[r2SCAN meta-GGA] InMg5Y4 in C2/m, No. 12 (remark: metallic, and in good metals electrons carry most of the heat): bulk over shear modulus = 1.63, longitudinal sound speed = 4.73 km/s, transverse sound speed = 2.75 km/s, mean sound speed = 3.05 km/s, Debye temperature = 305 K, minimum lattice thermal conductivity = 0.64 W/(m K)
[r2SCAN meta-GGA] ErPtIn in P-62m (remark: metallic, and in good metals electrons carry most of the heat): bulk over shear modulus = 3.16, longitudinal sound speed = 3.61 km/s, transverse sound speed = 1.70 km/s, mean sound speed = 1.92 km/s, Debye temperature = 207 K, minimum lattice thermal conductivity = 0.51 W/(m K)
[r2SCAN meta-GGA] AgPt2Se4 in P2/m, No. 10: bulk over shear modulus = 3.01, longitudinal sound speed = 3.56 km/s, transverse sound speed = 1.71 km/s, mean sound speed = 1.92 km/s, Debye temperature = 203 K, minimum lattice thermal conductivity = 0.49 W/(m K)
[r2SCAN meta-GGA] La2P2PdRh in P-6m2, No. 187 (remark: metallic, and in good metals electrons carry most of the heat): bulk over shear modulus = 2.74, longitudinal sound speed = 4.85 km/s, transverse sound speed = 2.40 km/s, mean sound speed = 2.70 km/s, Debye temperature = 292 K, minimum lattice thermal conductivity = 0.71 W/(m K)
[r2SCAN+rVV10] alpha-beryllium dibromide: bulk over shear modulus = 1.63, longitudinal sound speed = 2.48 km/s, transverse sound speed = 1.44 km/s, mean sound speed = 1.60 km/s, Debye temperature = 160 K, minimum lattice thermal conductivity = 0.34 W/(m K)
[r2SCAN meta-GGA] Bi6HfO16P2 in C2, No. 5: bulk over shear modulus = 2.14, longitudinal sound speed = 3.47 km/s, transverse sound speed = 1.86 km/s, mean sound speed = 2.08 km/s, Debye temperature = 256 K, minimum lattice thermal conductivity = 0.68 W/(m K)
[r2SCAN meta-GGA] UO2Cl2 (uranyl dichloride) in Pnma, No. 62: bulk over shear modulus = 1.63, longitudinal sound speed = 3.10 km/s, transverse sound speed = 1.80 km/s, mean sound speed = 2.00 km/s, Debye temperature = 214 K, minimum lattice thermal conductivity = 0.48 W/(m K)
[r2SCAN+rVV10] Ag3GeTe4 in I-42m, No. 121 (remark: metallic, and in good metals electrons carry most of the heat): bulk over shear modulus = 5.07, longitudinal sound speed = 3.17 km/s, transverse sound speed = 1.25 km/s, mean sound speed = 1.42 km/s, Debye temperature = 135 K, minimum lattice thermal conductivity = 0.32 W/(m K)
[r2SCAN+rVV10] Cs3SnPSe7 in P-1: bulk over shear modulus = 1.95, longitudinal sound speed = 2.34 km/s, transverse sound speed = 1.29 km/s, mean sound speed = 1.44 km/s, Debye temperature = 131 K, minimum lattice thermal conductivity = 0.26 W/(m K)
[r2SCAN meta-GGA] Ba4Cu2HgO10Tl2 in I4/mmm, No. 139: bulk over shear modulus = 2.49, longitudinal sound speed = 3.96 km/s, transverse sound speed = 2.03 km/s, mean sound speed = 2.27 km/s, Debye temperature = 263 K, minimum lattice thermal conductivity = 0.68 W/(m K)
[r2SCAN meta-GGA] pectolite (Ca2HNaO9Si3): bulk over shear modulus = 1.85, longitudinal sound speed = 7.43 km/s, transverse sound speed = 4.16 km/s, mean sound speed = 4.63 km/s, Debye temperature = 603 K, minimum lattice thermal conductivity = 1.7 W/(m K)
[r2SCAN+U] O13P3W2 in P-1, No. 2: bulk over shear modulus = 1.64, longitudinal sound speed = 4.45 km/s, transverse sound speed = 2.58 km/s, mean sound speed = 2.86 km/s, Debye temperature = 349 K, minimum lattice thermal conductivity = 0.90 W/(m K)
[r2SCAN+U] Cs2Mn(SeO4)2·6H2O in P2_1/c, No. 14: bulk over shear modulus = 2.93, longitudinal sound speed = 3.35 km/s, transverse sound speed = 1.62 km/s, mean sound speed = 1.82 km/s, Debye temperature = 233 K, minimum lattice thermal conductivity = 0.68 W/(m K)
[r2SCAN meta-GGA] CaVSbO6 in P-31c: bulk over shear modulus = 2.25, longitudinal sound speed = 6.30 km/s, transverse sound speed = 3.33 km/s, mean sound speed = 3.72 km/s, Debye temperature = 476 K, minimum lattice thermal conductivity = 1.3 W/(m K)
[r2SCAN+rVV10] Bi2OSe2 in Cmc2_1, No. 36: bulk over shear modulus = 2.20, longitudinal sound speed = 3.03 km/s, transverse sound speed = 1.61 km/s, mean sound speed = 1.80 km/s, Debye temperature = 185 K, minimum lattice thermal conductivity = 0.41 W/(m K)
[r2SCAN+rVV10] CsHoZnSe3 in Cmcm: bulk over shear modulus = 1.51, longitudinal sound speed = 3.16 km/s, transverse sound speed = 1.88 km/s, mean sound speed = 2.08 km/s, Debye temperature = 201 K, minimum lattice thermal conductivity = 0.40 W/(m K)